{"compound": "aqueous [Mn(NH3)(OH)(H2O)4]²⁺", "system": "octahedral, quintet", "method": "B3LYP-D4/C-PCM with no outer waters", "bond length d(Mn–N_ammonia) [angstrom]": 2.046, "Mn–O(hydroxo) bond length [angstrom]": 1.802, "length of the shortest Mn–OH₂ bond [angstrom]": 2.035, "greatest manganese–oxygen bond length to an aqua ligand [angstrom]": 2.239}